First-principles data

tetragonal CaSnZnO3 (#99) / rev-vdW-DF2 (remark: doubtful: the gap is so narrow that the bands may be crossed or inverted) / theoretical band gap 0.07 eV
pyrophanite (MnTiO3) (#148), biaxially strained by -4.5% in the (0001) plane / revTPSS / net magnetic moment 0.00 μB/atom